Simulation summary

- RhNi2Zn3 (P4/mmm): r2SCAN+rVV10 formation enthalpy -0.32 eV per atom
- Ag3Sc2Au2Zn (P-4m2): r2SCAN+SOC (remark: doubtful: it includes the strain energy of another functional's geometry) formation enthalpy -0.43 eV per atom